* hydrogenated amorphous carbon (a-C:H) with 36% H (modelled as C96H54), reaction C=C + NH3 → C(NH2)-CH of one molecule with one C=C bond, at one 1.35 Å bond picked as typical, with the attacked C bonded to 3 C, and the double bond's other C to 1 H and 2 C at angles of 120° and 124° to the bond, at the transition state: r2SCAN+rVV10 (remark: the glass is a bond-switching model) partial charge of the attacked carbon from Bader analysis 0.28 e, Bader atomic charge of the other C in the double bond -0.25 e, Bader effective charge of the N atom originating from the molecule -1.16 e, net atomic charge of the transferred H from Bader analysis 0.45 e